Computed values

Compound & Functional & Hirshfeld charge on Ir in the product [e] \\
\hline
gas-phase oxidative addition Ir(EtCp)(CO) + SiH4 → IrH(EtCp)(SiH3)(CO) & ωB97X-D3(BJ) & 0.05 \\